Computed values

Within r²SCAN-D4//ωB97X-D3(BJ), the insertion Si(CH3)4(g) + SiF2(g) → CH3Si(CH3)2SiF2CH3(g) (remark: the same calculation in ωB97M-V missed its lab check on activation energies) is found to have an enthalpic barrier at 298 K from infinitely separated reactants along the singlet reaction path of 106.1 kJ/mol.

two-step (AB) thermal ALD of W on single-crystal W(110), A = WCl6, B = HCHO (doses: 10 Pa for 2 s then 100 Pa for 10 s, with 5 s purges) was studied in a mean-field microkinetic model on r²SCAN+rVV10//rev-vdW-DF2 (worse than guessing on published processes) (remark: this model missed its lab check; saturation is unsure, as dense layers rebuild the surface; no growth of W, with solid C favoured; that may be false, as this functional puts deposition too far uphill), where its net GPC (W, 200 °C) equals 0.00 atoms/nm², its net GPC (W, 300 °C) equals 0.00 atoms/nm² and its net GPC (W, 400 °C) equals 0.00 atoms/nm².

Nb on Zr's site next to interstitial F in monoclinic ZrO2 (space group P21/c) (charge +1, spin 1/2, about C1 symmetry, nucleus: Zr with 7 O at 2.07 to 2.29 Å and 1 F at 2.25 Å, 2.22 Å from the atom with the most spin) was studied in HSE06 (remark: a lower, rearranged state exists; the isotropic part is numerically unsure by about 3 MHz; the isotropic part lacks core polarization), where its smallest-magnitude principal value of the ⁹¹Zr hyperfine tensor equals 0.73 MHz, its ⁹¹Zr principal hyperfine coupling constant of intermediate magnitude equals 4.82 MHz and its largest-magnitude principal value of the ⁹¹Zr hyperfine tensor equals 5.41 MHz.

Within PBEsol, perovskite-type SrZrO3 in which yttrium replaces 1 of the zirconium atoms and fluorine replaces 1 of the oxygen atoms in 8 formula units (lowest arrangement found, stress-free, space group P1, pseudocubic axes a ≤ b ≤ c) (remark: not checked against measurements) is found to have a lattice parameter along the a axis of 4.108 Å, a cell parameter along the b axis of 4.110 Å, a unit cell parameter c of 4.111 Å, a V per formula unit of 69.40 Å3, an average bond angle at anions shared by neighboring octahedra of 153.5 ° and a maximum lattice angle deviation from 90° of 0.7 °.

Within HSE06 on r²SCAN geometries, an O atom (bonded to 3 Ga; 3.44 Å from the defect) at interstitial H (charge -1; as H on metal; nearest metals In at 1.8 Å, In at 2.2 Å, In at 2.5 Å, Ga at 3.0 Å and Ga at 3.2 Å) in amorphous In-Ga-O with In:Ga = 1:1 (remark: such values missed their lab check; a learned potential made the glass; usually not the lowest form at this charge) is found to have a ¹⁷O quadrupolar coupling constant C_Q of 5.55 MHz.

A Ga atom (neighbours O at 1.82, 1.83 and 1.92 Å; nearest metal Zn at 2.85 Å; 1.75 Å from the defect) with the most spin in its sphere at an O vacancy holding one H (charge 0; as H on metal; the missing O was bonded to 1 In, 1 Ga and 1 Zn; nearest metals In at 1.5 Å, Ga at 1.8 Å, Zn at 2.2 Å, Zn at 3.4 Å and Zn at 3.5 Å) in InGaZnO4 in a low-density amorphous state at 5.24 g/cm³ was studied in HSE06 on r²SCAN geometries (remark: a learned potential made the glass; this form is never the stable one in HSE06), where its integrated s spin density within the atom's PAW sphere equals 0.073 electrons, its spin-up minus spin-down p occupancy of the atom's PAW sphere equals 0.081 electrons and its n_d↑ − n_d↓ in the atom's PAW sphere equals 0.015 electrons.

Within r²SCAN+rVV10, the band of the O-H stretch of hydrogen-bonded OH bonded to Ta (one mode per cell) at the reacting site after the step Ta-O-H* + HfCl4 → Ta-O-HfCl3* + HCl (earlier: TaCl5 binds at O-H and loses Cl as HCl, then H2O replaces the grafted group's Cl with OH, releasing HCl (four times)) on α-cristobalite SiO2(101) with 4.9 single silanols per nm² (1.6 nm² cell) (remark: such values missed their lab check in r2SCAN+rVV10; the product may have lower forms; rough for a hydrogen-bonded group) is found to have a 0→1 transition wavenumber (Morse oscillator estimate) of 3186 cm-1.

Within optB86b-vdW on r²SCAN geometries, a Cu atom occupying a Pd lattice site (CuPd) in palladium silicide (space group No. 189) (the lowest of the inequivalent sites) (remark: not checked against measurements) is found to have a solution energy of Cu relative to bulk Cu and bulk Pd of 0.87 eV.

The Mn-H pair (Mn_{Ga}–H_{i}) in hexagonal gallium nitride (net spin 4 μB at charge +1 and 5 μB at charge 0) was studied in DD-r²SCAN (remark: such barriers missed their lab check, and real ones can be far lower), where its classical barrier to electron trapping by the defect in charge state +1, from configuration-coordinate curves equals 0.98 eV, its Marcus activation energy for electron capture by the defect in charge state +1 equals 1.05 eV and its activation barrier for capture of a hole at charge 0, Marcus model equals 0.10 eV.

A Ti atom occupying a Hf lattice site (TiHf) in hafnium silicate (space group No. 141) (charge -2, spin 1, about Cs symmetry, nucleus: Si with 4 O at 1.60 to 1.63 Å, 3.53 Å from the atom with the most spin) was studied in HSE06 (remark: the isotropic part lacks core polarization), where its smallest-magnitude principal value of the ²⁹Si hyperfine tensor equals -2.82 MHz, its ²⁹Si hyperfine parameter A_2 (principal values ordered by magnitude) equals -3.56 MHz and its silicon-29 hyperfine interaction along the principal axis of strongest coupling equals -4.27 MHz.

A Ru atom occupying an Al lattice site (RuAl) in alpha-alumina (space group No. 167) (charge -1) was studied in PBEsol (partly with r²SCAN force constants) + T-matrix (remark: not checked against measurements; the defect's scattering is probably a little low; a charged defect's resonance can depend on the cell's size), where its ν_res, lowest resonant scattering frequency of phonons, sharp or broad, from phase shifts equals 8.4 THz.

cyclo[CH2CH2CH2CH2CH2CH2CH2CH]* + * → cyclo[CH2CH2CH2CH2CH2CH2CHCH]* + H* over Ir(100) was studied in optB88-vdW//rev-vdW-DF2 (remark: the same calculation in rev-vdW-DF2 missed its lab check), where its transition-state energy relative to the adsorbed reactant equals 0.25 eV.